Computed values

We ran DFT-LDA on Te-site I (ITe) (site 6 of 7) in Zr₃TiSeTe₇ (space group P3m1) (1 out of 21) and found that its density of states N(E) averaged over approximately E_F ± 0.4 eV is 0.502 states/eV per atom. We ran r2SCAN meta-GGA on Sb substituting for Ir in IrAl3 (space group P63/mmc) (5.56% Sb) and found that its density of states N(E) averaged over approximately E_F ± 0.4 eV is 0.213 states/eV per atom. When SrCaIrPtSn₄ (space group Amm2) is calculated with BLYP, the density of states N(E) averaged over approximately E_F ± 0.4 eV is 0.452 states/eV per atom and the Sr₂IrPtSn₄–Ca₂IrPtSn₄ mixing energy (Amm2 endmembers as reference) is -0.032 meV/atom. When PtAl3 (space group Cmcm) is calculated with MS-B86bl, the density of states N(E) averaged over approximately E_F ± 0.4 eV is 0.268 states/eV per atom. We ran r2SCAN-L on Sc2BiS (space group R-3m) and found that its density of states N(E) averaged over approximately E_F ± 0.4 eV is 0.524 states/eV per atom. When Sn-site Sb (SbSn) in MgSc₂Sn (space group P4/mmm) (1 out of 8) is calculated with DFT (PBEsol), the density of states N(E) averaged over approximately E_F ± 0.4 eV is 0.974 states/eV per atom. When IrGaO₄ (space group I4₁md) is calculated with DFT (PBEsol), the density of states N(E) averaged over approximately E_F ± 0.4 eV is 0.387 states/eV per atom. We ran HSE06 hybrid DFT on a neutral Co vacancy (6-fold site) in Co5NiSe8 (space group I-4m2) (28-atom cell) (remark: doubtful: the cells may be in different spin or electronic states, so their differences needn't come from the stated change) and found that its density of states N(E) averaged over approximately E_F ± 0.4 eV is 0.320 states/eV per atom. When a neutral Cu vacancy in Zr2CuAs4 (space group P-4m2) (28-atom cell) is calculated with r2SCAN meta-GGA, the density of states N(E) averaged over approximately E_F ± 0.4 eV is 0.235 states/eV per atom. When MgHfNi (space group P6̄2m) is calculated with MVS, the density of states N(E) averaged over approximately E_F ± 0.4 eV is 0.727 states/eV per atom. We ran HSE06 hybrid DFT on As-site Sb (SbAs) in Th3P4-type Pa₃As₄ (1 out of 16) and found that its density of states N(E) averaged over approximately E_F ± 0.4 eV is 0.998 states/eV per atom. When a neutral Fe vacancy defect (VFe) (site 2 of 3) in Sc₂HfFe₉ (space group R3̄m) (36-atom supercell) is calculated with DFT (PBEsol), the density of states N(E) averaged over approximately E_F ± 0.4 eV is 1.038 states/eV per atom, the spin polarization around the Fermi energy is -3.73 %, the total spin magnetic moment of the cell is 34.95 μ_B and the highest spin magnetic moment among all atomic sites is 1.765 μ_B. We ran DFT (PBEsol) on a neutral Pt vacancy defect (VPt) in IrPtCuAl (space group F4̄3m) (32-atom supercell) and found that its density of states N(E) averaged over approximately E_F ± 0.4 eV is 0.473 states/eV per atom. We ran AM05 on Cu3Au-type NbIr₃ and found that its density of states N(E) averaged over approximately E_F ± 0.4 eV is 0.445 states/eV per atom. We ran mBEEF on Ni substituting for Co (site 3 of 3) in RuCo5Al6 (space group Cmmm) (20% Ni) and found that its density of states N(E) averaged over approximately E_F ± 0.4 eV is 0.382 states/eV per atom. We ran r2SCAN meta-GGA on WPt6Ag (space group P4/mmm) and found that its density of states N(E) averaged over approximately E_F ± 0.4 eV is 0.652 states/eV per atom. When a neutral Au vacancy defect (VAu) (site 3 of 3) in NiAu₅Cu₆ (space group Cmmm) (36-atom supercell) is calculated with HSE06 hybrid DFT, the density of states N(E) averaged over approximately E_F ± 0.4 eV is 0.231 states/eV per atom. We ran SG4 on a neutral Pd-on-Ag antisite in PdAgCu4Sn2 (space group Pm) (32-atom cell) and found that its density of states N(E) averaged over approximately E_F ± 0.4 eV is 0.326 states/eV per atom. We ran AM05 on NiMn₂Te₄ (space group I4₁/amd) and found that its density of states N(E) averaged over approximately E_F ± 0.4 eV is 0.689 states/eV per atom, its spin polarization around the Fermi energy is -19.09 % and its highest spin magnetic moment among all atomic sites is 2.908 μ_B. We ran DFT (PBEsol) on YScAgIn (space group F-43m) and found that its density of states N(E) averaged over approximately E_F ± 0.4 eV is 0.871 states/eV per atom. We ran DFT (PBEsol) on Ir12SnGe3 (space group P-42m) and found that its density of states N(E) averaged over approximately E_F ± 0.4 eV is 0.656 states/eV per atom and its Ir₃Ge–Ir₃Sn mixing energy (I4/mcm endmembers as reference) is 21.53 meV/atom. When As-site P (PAs) in Cu₃AsSe₄ (space group P4̄3m) (1 out of 8) is calculated with DFT-LDA, the density of states N(E) averaged over approximately E_F ± 0.4 eV is 0.449 states/eV per atom. When a neutral Zn vacancy defect (VZn) (site 2 of 3) in Zr₄NbZn₅ (space group P4/mmm) (40-atom supercell) is calculated with r2SCAN meta-GGA, the density of states N(E) averaged over approximately E_F ± 0.4 eV is 0.547 states/eV per atom. When Sc3Zn2Ga (space group P-3m1) is calculated with r2SCAN meta-GGA, the density of states N(E) averaged over approximately E_F ± 0.4 eV is 0.633 states/eV per atom. We ran SG4 on Mg3La4Zn (space group P4/mmm) and found that its density of states N(E) averaged over approximately E_F ± 0.4 eV is 1.030 states/eV per atom. We ran r2SCAN meta-GGA on neutral antisite Ga on the vanadium sublattice (Ga_{V}) (site 1 of 2) in V₅RuGa₂ (space group P4̄m2) (32-atom supercell) and found that its density of states N(E) averaged over approximately E_F ± 0.4 eV is 0.803 states/eV per atom. When a neutral B vacancy (site 3 of 8) in Fe5Co3B8 (space group Pm) (32-atom cell) is calculated with HSE06 hybrid DFT, the density of states N(E) averaged over approximately E_F ± 0.4 eV is 0.248 states/eV per atom, the spin polarization around the Fermi energy is -4.60 %, the total spin magnetic moment of the cell is 27.79 μ_B and the highest spin magnetic moment among all atomic sites is 2.725 μ_B. We ran r2SCAN meta-GGA on Mg₂CrRh₅B₂ (space group P4/mbm) (remark: not the ground state) and found that its density of states N(E) averaged over approximately E_F ± 0.4 eV is 0.458 states/eV per atom, its spin polarization around the Fermi energy is 38.24 % and its highest spin magnetic moment among all atomic sites is 2.830 μ_B. We ran HSE03 on Mo-site Ge (GeMo) (6-fold site) in Mo₃B₂ (space group P4/mbm) (4.17% Ge substitution) and found that its density of states N(E) averaged over approximately E_F ± 0.4 eV is 0.420 states/eV per atom. We ran r2SCAN-L on SrCu4As2 (space group P42/mnm) and found that its density of states N(E) averaged over approximately E_F ± 0.4 eV is 0.239 states/eV per atom. When ZrMnRh₂ (space group P4/mmm) is calculated with r2SCAN+rVV10 (remark: not the ground state), the density of states N(E) averaged over approximately E_F ± 0.4 eV is 0.288 states/eV per atom, the spin polarization around the Fermi energy is -36.97 % and the highest spin magnetic moment among all atomic sites is 4.171 μ_B. When a neutral C vacancy (site 1 of 4) in MoSi3C4 (space group P1) (32-atom cell) is calculated with SCAN+rVV10 (remark: doubtful: the cells may differ in a second way, such as a distortion that only some of them made, so their differences needn't come from the stated change), the density of states N(E) averaged over approximately E_F ± 0.4 eV is 0.174 states/eV per atom.